Simulation summary

r²SCAN gives non-crystalline 68.1In<sub>2</sub>O<sub>3</sub>·21.8GeO<sub>2</sub>·10.1ZnO (remark: a learned potential made the glass) a static relative permittivity ε<sub>r</sub> of 14.6. r²SCAN+rVV10 predicts that non-crystalline Si<sub>0.81</sub>B<sub>0.19</sub>O<sub>0.377</sub>N<sub>1.019</sub> (remark: a learned potential made the glass) has a mass density (ρ) of 2.798 g/cc, a Young's modulus of 200 GPa, a cation coordination number (mean) of 3.83, an average bond length of 1.676 Å and a formation energy of -1.45 eV/atom. r²SCAN+D3 predicts that non-crystalline Ga<sub>5</sub>Si<sub>15</sub>Se<sub>80</sub> (remark: a learned potential made the glass) has a theoretical E<sub>g</sub> excluding tail states of 1.75 eV. r²SCAN predicts that non-crystalline Ge<sub>17</sub>Si<sub>18</sub>Te<sub>65</sub> (remark: a learned potential made the glass) has a static relative permittivity ε<sub>r</sub> of 15.5. r²SCAN+rVV10 predicts that amorphous Ta81Al19 oxide (remark: a learned potential made the glass) has a mass density (ρ) of 6.881 g/cc, a Young's modulus of 93.9 GPa, a cation coordination number (mean) of 5.40, an average bond length of 1.934 Å and a formation energy of -3.04 eV/atom. r²SCAN+rVV10 gives non-crystalline 51.5SnO<sub>2</sub>·30.9SiO<sub>2</sub>·14.4HfO<sub>2</sub>·3.1In<sub>2</sub>O<sub>3</sub> (remark: a learned potential made the glass) a mass density (ρ) of 5.554 g/cc, a Young's modulus of 98.4 GPa, a cation coordination number (mean) of 5.24, an average bond length of 1.973 Å and a formation energy of -2.34 eV/atom. r²SCAN+rVV10 gives non-crystalline Hf<sub>0.57</sub>Al<sub>0.26</sub>Ba<sub>0.17</sub>O<sub>1.054</sub>N<sub>0.431</sub> (remark: a learned potential made the glass) a mass density (ρ) of 7.300 g/cc, a Young's modulus of 110 GPa, a cation coordination number (mean) of 5.53, an average bond length of 2.211 Å and a formation energy of -2.90 eV/atom. r²SCAN+rVV10 predicts that amorphous Hf89Al11 oxynitride with 25% N (remark: a learned potential made the glass) has a mass density (ρ) of 9.422 g/cc, a Young's modulus of 175 GPa, a cation coordination number (mean) of 6.05, an average bond length of 2.107 Å and a formation energy of -3.15 eV/atom. r²SCAN+rVV10 predicts that non-crystalline 66.7BaO·33.3Ta<sub>2</sub>O<sub>5</sub> (remark: a learned potential made the glass) has a mass density (ρ) of 6.574 g/cc, a Young's modulus of 52.0 GPa, a cation coordination number (mean) of 6.47, an average bond length of 2.426 Å and a formation energy of -3.22 eV/atom. r²SCAN+rVV10 gives amorphous Al75La25 oxide (remark: a learned potential made the glass) a mass density (ρ) of 4.178 g/cc, a Young's modulus of 113 GPa, a cation coordination number (mean) of 5.10, an average bond length of 2.049 Å and a formation energy of -3.38 eV/atom. r²SCAN+rVV10 predicts that amorphous Hf50Ti25Te25 oxide (remark: a learned potential made the glass) has a mass density (ρ) of 7.001 g/cc, a Young's modulus of 108 GPa, a cation coordination number (mean) of 5.53, an average bond length of 2.036 Å and a formation energy of -2.96 eV/atom. r²SCAN with HSE06's shift gives amorphous Zn39Al23Sn21In17 oxide (remark: a learned potential made the glass) a n(633 nm) of 1.971. r²SCAN with HSE06's shift gives non-crystalline 73.4SiO<sub>2</sub>·17.7Y<sub>2</sub>O<sub>3</sub>·8.9Li<sub>2</sub>O (remark: a learned potential made the glass) a theoretical Tauc gap energy E<sub>T</sub> of 6.52 eV and a n(633 nm) of 1.652. r²SCAN predicts that amorphous Co62B33P5 (remark: a learned potential made the glass) has a mass density (ρ) of 7.723 g/cc, an average CN of 11.6, an average bond length of 2.319 Å and a formation energy of -0.0773 eV/atom. r²SCAN+rVV10 gives non-crystalline In<sub>18</sub>Sb<sub>20</sub>Te<sub>62</sub> (remark: a learned potential made the glass) a mass density (ρ) of 5.797 g/cc, a Young's modulus of 22.8 GPa, an average CN of 2.97, an average bond length of 2.878 Å and a formation energy of -0.138 eV/atom. r²SCAN predicts that non-crystalline 75.2Al<sub>2</sub>O<sub>3</sub>·15.2La<sub>2</sub>O<sub>3</sub>·9.5TiO<sub>2</sub> (remark: a learned potential made the glass) has a static relative permittivity ε<sub>r</sub> of 12.7. r²SCAN gives non-crystalline 51.2SnO<sub>2</sub>·19Ga<sub>2</sub>O<sub>3</sub>·21.4ZnO·8.3GeO<sub>2</sub> (remark: a learned potential made the glass) a static relative permittivity ε<sub>r</sub> of 13.9. r²SCAN with HSE06's shift gives non-crystalline 64.6HfO<sub>2</sub>·23.6ZrO<sub>2</sub>·9.2TiO<sub>2</sub>·2.6Al<sub>2</sub>O<sub>3</sub> (remark: a learned potential made the glass) a theoretical Tauc gap energy E<sub>T</sub> of 4.56 eV and a n(633 nm) of 2.127. r²SCAN+rVV10 predicts that amorphous Al52Hf33Zr15 oxide (remark: a learned potential made the glass) has a mass density (ρ) of 5.975 g/cc, a Young's modulus of 143 GPa, a cation coordination number (mean) of 5.50, an average bond length of 1.980 Å and a formation energy of -3.46 eV/atom. r²SCAN with HSE06's shift predicts that non-crystalline (ZnO)<sub>0.876</sub>(In<sub>2</sub>O<sub>3</sub>)<sub>0.124</sub> (remark: a learned potential made the glass) has a n(633 nm) of 2.153. r²SCAN with HSE06's shift gives non-crystalline Ga<sub>13</sub>As<sub>39</sub>Sb<sub>17</sub>S<sub>31</sub> (remark: a learned potential made the glass) a n(1550 nm) of 3.909. r²SCAN+D3 gives non-crystalline Ge<sub>37</sub>Si<sub>7</sub>Sb<sub>10</sub>Se<sub>46</sub> (remark: a learned potential made the glass) a formation energy of -0.119 eV/atom. r²SCAN predicts that non-crystalline 65SiO<sub>2</sub>·35MgO (remark: a learned potential made the glass) has a formation energy of -2.91 eV/atom. r²SCAN+rVV10 gives amorphous Ge9Se72Te19 (remark: a learned potential made the glass) a mass density (ρ) of 4.572 g/cc, a Young's modulus of 14.6 GPa, an average CN of 2.24, an average bond length of 2.460 Å and a formation energy of 0.0184 eV/atom.